First-principles data

When scandium-site magnesium in ScO2 (scandium oxide) (C2/m) (1 in 8) is calculated with PBEsol, the energy of substitution is 4.4 eV.
We ran HSE06 on Mo substituting for Ti in ZrTiTa2N4 (Pmm2) (1 in 4) and found that its energy of substitution is 2.8 eV.
When selenium-site bromine (site 6 of 7) in ordered Sn0.75Ge0.25S0.25Se1.75 (P3m1) (1 in 21) is calculated with r2SCAN+rVV10 (remark: doubtful: it includes the strain energy of another functional's geometry), the energy of substitution is -0.4 eV.
When tellurium-site selenium (site 1 of 2) in CdZn5S4Te2 (P3m1) (1 in 8) is calculated with r2SCAN+rVV10, the energy of substitution is -0.8 eV.
When Pb substituting for Sb in BaSrAgSb (F-43m) (1 in 8) is calculated with r²SCAN (remark: doubtful), the energy of substitution is 1.2 eV.
We ran PBEsol on Sc substituting for In (site 1 of 2) in InSb-IV (Cmcm) (1 in 12) and found that its energy of substitution is -1.4 eV.
When Re substituting for Mo in TiMo2TaS8 (P-6m2) (1 in 6) is calculated with MACE-MPA-0 (machine-learned potential) (remark: doubtful: it includes the strain energy of another functional's geometry), the energy of substitution is 1.3 eV.
We ran r2SCAN+rVV10 on oxygen-site nitrogen (4-fold site) in ScHf2NbO8 (scandium hafnium niobium oxide) (C2) (1 in 16) (remark: doubtful: it includes the strain energy of another functional's geometry) and found that its energy of substitution is 5.3 eV.
When nitrogen-site carbon (site 3 of 4) in ordered In0.5Ga0.5N (Pc) (1 in 16) is calculated with HSE06, the energy of substitution is 3.6 eV.
When Ga substituting for Si in Ca2GeSiN4 (I-4) (1 in 4) is calculated with PBEsol, the energy of substitution is 3.9 eV.
When titanium-site molybdenum in β-Al2TiO5 (Cmcm) (1 in 6) is calculated with MS0 (remark: doubtful: it includes the strain energy of another functional's geometry), the energy of substitution is 4.7 eV.
We ran PET-MAD-S 1.6 (machine-learned potential) on radium-site cesium in RaAs3 (radium arsenide) (C2/m) (1 in 8) and found that its energy of substitution is 1.1 eV.